Simulation summary

According to DFT (r2SCAN), Mg4PdAgAu2 (space group R-3m) has a dNN(Mg–Pd) of 2.76 Å, a dNN(Mg–Au) of 2.77 Å and a dNN(Mg–Ag) of 2.83 Å.